DFT results

At the rSCAN level, Ni3InN (Pm-3m) (remark: doubtful: it includes the strain energy of another functional's geometry) shows an energy of formation of -0.1 eV per atom.
At the DFT-LDA level, InAl5N6 (R32) (remark: doubtful: it includes the strain energy of another functional's geometry) shows an energy of formation of -1.3 eV per atom.
According to DFT (PBE), cubic perovskite SrNbO3 (remark: doubtful: it includes the strain energy of another functional's geometry) has an energy of formation of -2.8 eV per atom.
According to vdW-DF2, NbTaSeTe3 (P3m1) has an energy of formation of -0.4 eV per atom.
At the r2SCAN meta-GGA level, Ge2Sc2STe4 (Cm) shows an energy of formation of -0.8 eV per atom.
According to DFT (PBE), CoRh (P-6m2) has an energy of formation of 0.0 eV per atom.
At the MACE-MPA-0 (machine-learned potential) level, Ba3CaP2O (P4/mmm) shows an energy of formation of -1.3 eV per atom.
At the MACE-MPA-0 (machine-learned potential) level, Ba2NbTiO6 (P4/mmm) shows an energy of formation of -3.1 eV per atom.